DFT results

Q: What does ωB97X-D3(BJ) give for the transition state of the gas-phase abstraction Cu(P(CH3)3)Cp + Cl → Cu(P(CH2)(CH3)2)Cp + HCl (doublet path)?
A: The C-H distance (breaking bond) is 1.38 Å, the C-H Mayer bond order (breaking bond) is 0.44, the Cl-H distance (forming bond) is 1.50 Å and the Cl-H Mayer bond order (forming bond) is 0.58.

Task: estimate the PW6B95-D3(BJ)//ωB97X-D3(BJ) result for the gas-phase protolysis Cu(acac)2 + CH3CH(CH3)OH → Cu(CH3CH(CH3)O)(acac) + Hacac (Hacac: acetylacetone (enol), acac: acetylacetonate) (remark: the same calculation in ωB97M-V missed its lab check on transition metals' reaction enthalpies).
Answer: reaction enthalpy at 298 K 96.0 kJ/mol

Task: estimate the DD-RSH-CAM result for Sc on Be's site in wurtzite BeO (space group P63mc) (remark: less sure for a partly filled d or f shell; an unsure finite-size correction; the host's gap may be too wide; this method missed its lab check).
Answer: transition level above valence band (-3/-5) 10.86 eV and transition level below conduction band (-3/-5) 0.80 eV

Q: What does optB86b-vdW on r²SCAN geometries give for Ir migration by the vacancy mechanism in MoP (space group P-6m2) (on Mo's site, paired with a vacancy of Mo, rich limits set by the pure elements or spontaneous vacancies, ignoring other compounds) (remark: the same calculation in r2SCAN missed its lab check; a structure wasn't relaxed in its final electronic state; a saddle isn't fully relaxed; an upper bound; diffusion in real samples may be far faster)?
A: The activation energy of diffusion with equilibrium vacancies (Mo-rich) is 5.83 eV and the activation energy of diffusion with equilibrium vacancies (P-rich) is 4.46 eV.